Calculated properties

## C-type yttrium(III) oxide, V_Y–F_O complex, net charge -2, on the yttrium lattice site with 6 Y–O bonds of 2.28 Å
DFT (r2SCAN) results
remark: such values missed their lab check, which had only other elements
Y 3d initial-state CLS (binding-energy scale, perfect-crystal reference) of one atom at a distance of 2.7 Å from the defect centre: -0.32 eV
Y 3d initial-state CLS (binding-energy scale, perfect-crystal reference) of one atom at a distance of 2.8 Å from the defect centre: -0.47 eV
Y 3d initial-state CLS (binding-energy scale, perfect-crystal reference) of one atom at a distance of 3.0 Å from the defect centre: -0.18 eV
Y 3d initial-state CLS (binding-energy scale, perfect-crystal reference) of one atom at a distance of 3.6 Å from the defect centre: -0.78 eV
Y 3d initial-state CLS (binding-energy scale, perfect-crystal reference) of one atom at a distance of 3.8 Å from the defect centre: -0.79 eV
initial-state Y 3d BE shift vs. the perfect crystal (avg. of 2 atoms, 4.5 Å from defect center): -0.82 eV